Computed values

[r2SCAN] NaAl4W3Re4O27 [No. 26]: magnetic moment = 0.00 μ_B/atom
[r2SCAN] ordered LiCu2Ge0.5Si0.5 [No. 123]: magnetic moment = 0.00 μ_B/atom
[r²SCANh] Cs2RbHf3Ge3SbO16 [Cmc21]: magnetic moment = 0.00 μ_B/atom
[r2SCAN] AcGaN2 [No. 19]: magnetic moment = 0.00 μ_B/atom
[r2SCAN] Si3H4 [No. 143]: magnetic moment = 0.00 μ_B/atom
[r²SCAN+rVV10] Ge5As5P24 [P-1]: magnetic moment = 0.00 μ_B/atom
[r²SCAN+rVV10] Ta4WAs5 [No. 80]: magnetic moment = 0.00 μ_B/atom
[r2SCAN] BaAuF [No. 129]: magnetic moment = 0.00 μ_B/atom
[r²SCAN+rVV10] ScNi [No. 221]: magnetic moment = 0.00 μ_B/atom
[optB86b-vdW] PbC2NH8I2Br [P1]: magnetic moment = 0.00 μ_B/atom
[r2SCAN] MnTcN [No. 186]: magnetic moment = 0.00 μ_B/atom
[r2SCAN] DyZnGa [No. 187] (remark: 4f moments left out): magnetic moment = 0.00 μ_B/atom
[r²SCAN+rVV10] Rb5Li8Mg6H8F17 [No. 38]: magnetic moment = 0.00 μ_B/atom
[PBEsol] HfTaGe2As2 [P4mm]: magnetic moment = 0.00 μ_B/atom
[r²SCANh] CoBO3 [No. 167]: magnetic moment = 0.00 μ_B/atom
[r2SCAN] CaCu4Au [No. 216]: magnetic moment = 0.00 μ_B/atom
[r2SCAN] PrNi5P2 [No. 71] (remark: 4f moments left out): magnetic moment = 0.00 μ_B/atom
[r²SCAN0] ScSe2 [C2/m]: magnetic moment = 0.00 μ_B/atom
[r2SCAN] HfW2O8 [C2/c]: magnetic moment = 0.00 μ_B/atom
[r2SCAN] MgTi2WN4 [No. 194]: magnetic moment = 0.00 μ_B/atom
[HSE06] LaAs3O6 [No. 212]: magnetic moment = 0.00 μ_B/atom
[r²SCAN+rVV10] ordered Rb0.5Na0.5NbSe2 [No. 160]: magnetic moment = 0.00 μ_B/atom
[r²SCAN+rVV10] Sr4Sb2Se [No. 9]: magnetic moment = 0.00 μ_B/atom
[r²SCAN+rVV10] NaSnN [P63mc]: magnetic moment = 0.00 μ_B/atom
[r2SCAN] carbon dioxide [No. 136]: magnetic moment = 0.00 μ_B/atom
[r²SCAN+rVV10] In16O19F5 [No. 1]: magnetic moment = 0.00 μ_B/atom
[r2SCAN] LiZr2ON2 [No. 139]: magnetic moment = 0.00 μ_B/atom
[r2SCAN] Na2LiSi3 [C2/c]: magnetic moment = 0.00 μ_B/atom
[rev-vdW-DF2] orthorhombic TlF [Pbcm]: magnetic moment = 0.00 μ_B/atom
[r2SCAN] LiZr3TaN6 [No. 43]: magnetic moment = 0.00 μ_B/atom
[r2SCAN] Ta2Ni4Pt [C2/m]: magnetic moment = 0.00 μ_B/atom
[r²SCAN+rVV10] Ge3OF4 [P213]: magnetic moment = 0.00 μ_B/atom